First-principles data

| formula | method | r(Cl–H) for the bond formed in the second product [Å] | Mayer bond order of the new Cl-H bond in the second product | Hirshfeld charge of the chlorine atom in the second product [e] |
|---|---|---|---|---|
| gas-phase reaction between Nb(CH<sub>3</sub>)<sub>3</sub>Cl<sub>2</sub> and atomic Cl yielding Nb(CH<sub>2</sub>)(CH<sub>3</sub>)<sub>2</sub>Cl<sub>2</sub> and HCl by abstraction | ωB97X-D3(BJ) | 1.28 | 0.99 | -0.13 |